When the rhombohedral ZrV2Ru5Ge2 (0001) surface (R-3m) is calculated with RPBE (remark: on the Zr side of (0001), with the saddle 0.25 eV below the gas), the RPBE energy barrier for dissociative chemisorption of N2(g) is 0.00 eV. We ran RPBE on the orthorhombic HoOsSi (101) surface (Pnma) (remark: on (101), nearest to Os and Si) and found that its RPBE energy barrier for dissociative chemisorption of N2(g) is 0.33 eV, its activation barrier E_a for N2(ads) dissociation calculated with the RPBE functional is 1.24 eV, its RPBE transition-state energy for N2 dissociation is 0.33 eV and its RPBE dissociative adsorption energy of N2 (adjacent fragments) is -1.19 eV. We ran RPBE on the orthorhombic La2PdAu (001) surface (Amm2) and found that its RPBE energy barrier for dissociative chemisorption of N2(g) is 0.33 eV, its activation barrier E_a for N2(ads) dissociation calculated with the RPBE functional is 0.73 eV, its RPBE transition-state energy for N2 dissociation is 0.33 eV, its non-dissociative N2 adsorption energy with the RPBE functional is -0.40 eV and its RPBE dissociative adsorption energy of N2 (adjacent fragments) is -0.98 eV. We ran RPBE on the orthorhombic Ca2AgGa (001) surface (Amm2) (remark: on the second side of (001), nearest to Ga) and found that its RPBE energy barrier for dissociative chemisorption of N2(g) is 1.14 eV, its activation barrier E_a for N2(ads) dissociation calculated with the RPBE functional is 1.29 eV, its RPBE transition-state energy for N2 dissociation is 1.14 eV and its RPBE dissociative adsorption energy of N2 (adjacent fragments) is 0.12 eV. We ran RPBE on the orthorhombic LuCoNi (011) surface (Imma) (remark: on (011), nearest to Co and Ni) and found that its RPBE energy barrier for dissociative chemisorption of N2(g) is 0.28 eV, its activation barrier E_a for N2(ads) dissociation calculated with the RPBE functional is 1.41 eV, its RPBE transition-state energy for N2 dissociation is 0.28 eV and its RPBE dissociative adsorption energy of N2 (adjacent fragments) is -0.92 eV. We ran RPBE on the ThCr2Si2-type SmIr2Si2 (001) surface and found that its RPBE energy barrier for dissociative chemisorption of N2(g) is 0.55 eV, its activation barrier E_a for N2(ads) dissociation calculated with the RPBE functional is 0.72 eV, its RPBE transition-state energy for N2 dissociation is 0.55 eV, its non-dissociative N2 adsorption energy with the RPBE functional is -0.17 eV and its RPBE dissociative adsorption energy of N2 (adjacent fragments) is -2.11 eV. We ran RPBE on the L12 ScIr3 (111) surface and found that its RPBE energy barrier for dissociative chemisorption of N2(g) is 0.72 eV, its activation barrier E_a for N2(ads) dissociation calculated with the RPBE functional is 0.98 eV, its RPBE transition-state energy for N2 dissociation is 0.72 eV, its non-dissociative N2 adsorption energy with the RPBE functional is -0.26 eV and its RPBE dissociative adsorption energy of N2 (adjacent fragments) is 0.23 eV. When the monoclinic Ca2Ni2Al (110) surface (C2/c) is calculated with RPBE, the RPBE energy barrier for dissociative chemisorption of N2(g) is 0.76 eV, the activation barrier E_a for N2(ads) dissociation calculated with the RPBE functional is 1.41 eV, the RPBE transition-state energy for N2 dissociation is 0.76 eV, the non-dissociative N2 adsorption energy with the RPBE functional is -0.65 eV and the RPBE dissociative adsorption energy of N2 (adjacent fragments) is -0.17 eV. When the orthorhombic SmOs2B2 (111) surface (Fddd) is calculated with RPBE, the RPBE energy barrier for dissociative chemisorption of N2(g) is 0.37 eV, the activation barrier E_a for N2(ads) dissociation calculated with the RPBE functional is 1.43 eV, the RPBE transition-state energy for N2 dissociation is 0.37 eV, the non-dissociative N2 adsorption energy with the RPBE functional is -1.06 eV and the RPBE dissociative adsorption energy of N2 (adjacent fragments) is -0.90 eV.